{"formula": "hexagonal MnCo₇", "sg": "P6̄m2, no. 187", "xc": "SevenNet-l3i5 (machine-learned potential)", "K_0 [GPa]": 109}